Calculated properties

Pd2Ni3, (100) film, about 7 Å thick ({211} on the underlying cubic axes); PBEsol; calculated E_gap 0.00 eV
SnGeSeTe in P4mm; AM05 (remark: doubtful: the gap is so narrow that the bands may be crossed or inverted); calculated E_gap 0.08 eV
LaTeF in P4/nmm, (1 0 0) surface plane, 4.3 Å film; PBE+D3(BJ); calculated E_gap 2.02 eV
monoclinic Ga2S3 in Cc, (010) surface, 9.5 Å film; LDA; calculated E_gap 1.86 eV [experiment: bulk Ga2S3 (α, monoclinic, Cc): optical gap 3.44 eV]